DFT results

[DFT-HSE06] CuH4CoO4 (space group P-1): largest local spin magnetic moment μ_spin = 2.635 μ_B
[SevenNet-l3i5 (machine-learned potential)] Ir11Ni (space group P-6m2), +2.4% uniaxial strain along [1-100]: total energy per atom referenced to zero strain = 7.559 meV per atom, axial stress under uniaxial loading (tensile positive) = 6.904 GPa
[GFN1-xTB (tight binding)] ordered Sn₀.₂Si₀.₈C (space group Cm) (remark: doubtful): directionally averaged hole effective mass (harmonic mean) = 0.920 m_0
[WC] Ta4WN5 (space group P-6m2): electronic DOS in a window of about ±0.2 eV centered on the Fermi energy = 0.250 states/eV per atom
[DFT-PBEsol] SiCO₄ (space group P6₃mc) (remark: doubtful): calculated smallest direct gap = 5.832 eV
[GW (G0W0@PBE)] wurtzite AlSb (space group P6₃mc): calculated band gap Eg = 1.66 eV [observed: AlSb (zincblende, F-43m): band gap 1.58 eV (300 K)]
[DFT-PBEsol] Al₂ScLa₃O₉ (space group Cmmm): volumetric mass density = 6.356 g cm⁻³, average nearest-neighbour interatomic distance = 2.031 Å, lattice parameter along the a axis = 5.429 Å, lattice constant b = 16.31 Å, unit-cell parameter c = 3.893 Å, avg. NN distance at the Sc site (6 neighbors) = 2.002 Å
[PBE+D4] LaSbN2Cl2 (space group Pmm2): ΔHf = -0.68 eV/atom
[DFT-PBEsol] MoHfCN (space group P3m1), -1.5% (0001) biaxial strain: electronic DOS in a window of about ±0.2 eV centered on the Fermi energy = 0.321 states/eV per atom, mean Fermi velocity ⟨vF⟩ = 4.025 10⁵ m/s, total energy per atom referenced to zero strain = 10.40 meV per atom, half-trace of the in-plane stress tensor (compression negative) = -10.61 GPa
[DFT-PBEsol] CrZrHfN₃ (space group Imm2) (remark: doubtful): ΔHf = -1.46 eV/atom
[PBE+D3(BJ)] WMoN2Br2 (space group P-6m2), at 5 GPa: V/N = 13.9 Å^3/atom
[DFT-PBEsol] Pd₅Pt₃Ge₈ (space group Pm), +1% (100) biaxial strain: electronic DOS in a window of about ±0.4 eV centered on the Fermi energy = 0.322 states/eV per atom